formula  space group  case  theory  remark  result
SrMg2Zn2In2  R-3m  (11-20) surface, 6.9 Å film  r2SCAN  -  average nearest-neighbor distance ⟨d<sub>NN</sub>⟩ 2.830 Å; separation of the film's two opposite outermost atomic planes 5.090 Å; shortest interatomic distance d<sub>min</sub> 2.591 Å
Ta2GaC MAX phase  P63/mmc  Mn substituting for Ga, 1 in 8  r2SCAN  -  density of states within about 0.4 eV of the Fermi energy 0.352 states/eV per atom; spin polarization P close to the Fermi level -2.67 %; net spin magnetisation per cell 3.408 μ_B; highest spin moment of any atom 3.909 μ_B
Mg<sub>2</sub>Co<sub>3</sub>O<sub>8</sub>  C2/m  -  HSE06  -  highest spin moment of any atom 0.967 μ_B
InAlSb<sub>2</sub>  P-4m2  neutral V<sub>Sb</sub> (next to 4 Al), pure-element reservoirs, 32-atom supercell  PBEsol  -  formation energy 3.32 eV
HfTi<sub>6</sub>Sn<sub>4</sub>  R-3m  -  HSE06  -  density of states within about 0.4 eV of the Fermi energy 0.706 states/eV per atom
Cd3Zn5S4Se4  P3m1  neutral Cd vacancy (site 2 of 3), 48-atom cell, from the pure elements  r2SCAN  -  formation energy 3.17 eV
Sn4Ge2STe5  P3m1  neutral Ge-on-Te antisite (site 1 of 5), 36-atom cell, from the pure elements  HSE06  doubtful: it includes the strain energy of another functional's geometry  formation energy 1.27 eV
Mn<sub>3</sub>ReO<sub>6</sub>  P2<sub>1</sub>/c  -  PET-OMat-S (machine-learned potential)  not the ground state  B<sub>0</sub> 131 GPa
V<sub>4</sub>InC<sub>2</sub>Sb  P-6m2  (11-20) surface, 7.7 Å thick layer  HISS  doubtful: it includes the strain energy of another functional's geometry  surface energy γ 1.88 J m-2
MnSi2  -  (001) film, about 15 Å thick  WC  doubtful  work function Φ 4.67 eV
BaLa<sub>4</sub>  I4/mmm  (1 0 1) surface, 11.0 Å thick layer  r²SCAN+SOC  -  density of states within about 0.2 eV of the Fermi energy 1.650 states/eV per atom
YAgAl<sub>4</sub>Ge<sub>2</sub>  R-3m  (11-20) surface, 8.4 Å thick layer  HISS  -  work function Φ 4.25 eV
Ag<sub>4</sub>TeSe<sub>2</sub>S<sub>3</sub>  C2/m  -  PBEsol  -  cell volume per atom 19.4 Å3/atom
MgSc<sub>4</sub>Ag<sub>2</sub>Zn  R-3m  In<sub>Mg</sub>, sublattice concentration 1/4  PET-MAD-S 1.6 (machine-learned potential)  -  substitution energy -1.08 eV
MnPO4  Pnma  Ti substituting for Mn, 12.5% Ti  PBEsol+DMFT  not the ground state  largest long-lived d-shell local moment in the paramagnetic state 4.763 μ_B; max. d-shell μ<sub>inst</sub> 4.786 μ_B
Zr<sub>3</sub>N<sub>2</sub>  R-3c  -  HSE06  -  computed bandgap 0.00 eV
SnPt2STe4Se  Cm  -  PBEsol  -  cell volume per atom 24.4 Å3/atom
chalcopyrite copper indium telluride  -  Fe<sub>In</sub>, sublattice concentration 1/8  r2SCAN  -  substitution energy 1.32 eV
W<sub>2</sub>Mo<sub>2</sub>S<sub>7</sub>Te  Pm  I<sub>Te</sub>, sublattice concentration 1/4  r²SCAN+D3(BJ)  -  substitution energy 1.09 eV
BaRhBiO6  P312  (11-20) surface, 8.1 Å film  r2SCAN  -  EA 5.99 eV
Sc6Sn2N  Fm-3m  (111) surface, 5.1 Å film  HSE06  -  computed bandgap 0.00 eV
Ta<sub>2</sub>NbW<sub>3</sub>  C2/m  Hf<sub>Ta</sub> (site 2 of 3), sublattice concentration 1/12  r2SCAN  -  density of states within about 0.4 eV of the Fermi energy 0.759 states/eV per atom
Y2Ir3Zn  R-3m  neutral Y vacancy, 24-atom cell  r²SCAN-L  -  density of states within about 0.4 eV of the Fermi energy 0.760 states/eV per atom
U<sub>2</sub>PtC<sub>2</sub>  I4/mmm  (1 1 0) surface, 4.9 Å thick layer  LDA  -  net spin moment 0.68 Bohr magnetons per atom
Zr4GaSi  I422  -  LDA  -  density of states within about 0.4 eV of the Fermi energy 0.874 states/eV per atom
Nb<sub>5</sub>W<sub>2</sub>  I4/mmm  -  PBEsol  -  second-order elastic constant C<sub>33</sub> 313.9 GPa; second-order elastic constant C<sub>44</sub> 41.53 GPa; Poisson's ratio ν<sub>H</sub> in the Hill approximation 0.374; isotropic aggregate V<sub>P</sub> 5.016 km s⁻¹; transverse sound velocity v<sub>t</sub> of the polycrystalline aggregate 2.249 km s⁻¹; θ<sub>D</sub> from elastic constants 294.5 K
PtCo<sub>3</sub>Ge<sub>4</sub>  Pm  -  LDA  -  density of states within about 0.4 eV of the Fermi energy 0.611 states/eV per atom
Zr5Sc3Fe2Co6  C2  -  MACE-MPA-0 (machine-learned potential)  -  ΔE<sub>f</sub> -0.29 eV per atom
MgCdHg<sub>2</sub>Te<sub>4</sub>  R3m  -  PBEsol  -  B<sub>0</sub> 40 GPa
Y<sub>3</sub>CoTe  P2<sub>1</sub>/m  (0 1 0) surface, 7.8 Å thick layer  PBEsol  -  density of states within about 0.2 eV of the Fermi energy 0.866 states/eV per atom
RuRh<sub>4</sub>Al<sub>5</sub>  P4/mmm  (1 0 1) surface, 11.7 Å thick layer  optPBE-vdW  -  density of states within about 0.2 eV of the Fermi energy 0.433 states/eV per atom
CaHCl<sub>2</sub>  P-1  Se<sub>Cl</sub> (site 1 of 2), sublattice concentration 1/20  ωB97X  -  computed E<sub>LUMO</sub> − E<sub>HOMO</sub> 6.916 eV; net spin magnetisation per cell 1 μ_B; highest spin moment of any atom 0.533 μ_B